Simulation summary

crystal; symmetry; case; functional; remark; result
(001) LiLaGe₂ surface; #62; t_film = 21.5 Å; AM05; doubtful: it includes the strain energy of another functional's geometry; surface energy 1.05 J/m2
Pt₂TiPdSiGe; #99; -; PET-OMat-S (machine-learned potential); -; energy of mixing from Pt2Pd2SiGe and Pt2Ti2SiGe in the P4mm structure 111.1 meV/atom
K₂LiAgSe₂; #115; -; DFT-PBEsol; -; volume 24.6 Å³/atom
Pt2GeSn; Pmmn; (100) surface, 4.0 Å film; MS-B86bl; -; calculated band gap 0.00 eV
ZrRhAs; #157; -; DFT-r2SCAN; -; "lattice constant a 6.680 Å; lattice constant c 3.864 Å"
(110) TiAuCuIn surface; #216; t_film = 6.8 Å; DFT-HSE06; -; density of states within about 0.2 eV of the Fermi level 0.648 states/eV per atom
MnFe₂ZnN; #123; neutral Fe on the Zn site, simulation box of 30 atoms; DFT-r2SCAN; -; "density of states within about 0.4 eV of the Fermi level 0.501 states/eV per atom; spin polarisation near the Fermi level -63.69 %; net spin moment of the cell 52.78 μB; largest spin moment on one atom 3.236 μB"
LiCuGa2Se4; I-42m; -; DFT-PBEsol; -; "shear modulus (Hill average) 23.71 GPa; Young's modulus (Hill average) 62.10 GPa; elastic constant C11 74.36 GPa; elastic constant C12 46.23 GPa"